{"formula": "Cr2Pd2C", "sg": "No. 166", "xc": "MACE-MPA-0 (machine-learned potential)", "lowest optical phonon frequency at Γ (imaginary shown as negative) [cm⁻¹]": 60.64}
{"formula": "Au3AgZn4", "sg": "No. 166", "xc": "MACE-MPA-0 (machine-learned potential)", "lowest optical phonon frequency at Γ (imaginary shown as negative) [cm⁻¹]": 37.19}
{"formula": "Rh8Co", "sg": "No. 139", "xc": "MACE-MPA-0 (machine-learned potential)", "remark": "not the ground state", "lowest optical phonon frequency at Γ (imaginary shown as negative) [cm⁻¹]": 129.0}
{"formula": "Hf2CrSi2", "sg": "No. 127", "xc": "SevenNet-0 (machine-learned potential)", "lowest optical phonon frequency at Γ (imaginary shown as negative) [cm⁻¹]": 58.28}
{"formula": "RbCaBrI2", "sg": "No. 11", "xc": "MACE-MPA-0 (machine-learned potential)", "lowest optical phonon frequency at Γ (imaginary shown as negative) [cm⁻¹]": 24.28}
{"formula": "SrZn2F6", "sg": "No. 12", "xc": "PBEsol", "lowest optical phonon frequency at Γ (imaginary shown as negative) [cm⁻¹]": 72.41}
{"formula": "Rh2NiGe", "sg": "Fm-3m", "xc": "PBEsol", "lowest optical phonon frequency at Γ (imaginary shown as negative) [cm⁻¹]": 148.0}
{"formula": "PdNi6", "sg": "No. 166", "xc": "PBEsol", "lowest optical phonon frequency at Γ (imaginary shown as negative) [cm⁻¹]": 61.20}
{"formula": "FeCo4Ge", "sg": "No. 12", "xc": "PBEsol", "lowest optical phonon frequency at Γ (imaginary shown as negative) [cm⁻¹]": 154.2}
{"formula": "La2PtSe", "sg": "P63/mmc", "xc": "PET-OMAD-S (machine-learned potential)", "lowest optical phonon frequency at Γ (imaginary shown as negative) [cm⁻¹]": 29.90}
{"formula": "YMn2Si", "sg": "No. 160", "xc": "MACE-MPA-0 (machine-learned potential)", "lowest optical phonon frequency at Γ (imaginary shown as negative) [cm⁻¹]": 133.2}
{"formula": "Ba2MgBi2", "sg": "Cmc21", "xc": "PET-MAD-S 1.6 (machine-learned potential)", "lowest optical phonon frequency at Γ (imaginary shown as negative) [cm⁻¹]": 39.57}